DFT results

1. an O vacancy holding one H in amorphous InGaZnO4 (cooled at 3 K/ps), charge +1, with H bonded to Zn at 1.74 Å, In at 1.88 Å, and 2.88 Å from the nearest O: r2SCAN (remark: a learned potential made the glass; this method's wavenumbers just missed their lab check) highest harmonic wavenumber of H 1448 cm-1, Bader charge of H -0.41 e